Computed values

With r2SCAN, we obtain for ZnFe(001) (space group P4/nmm, #129) a specific surface energy of 1.32 J/m².

Calculations on the (011) surface of magnesium sesquicarbide (Mg2C3) (space group Pnnm, #58) with r2SCAN yield a specific surface energy of 0.89 J/m².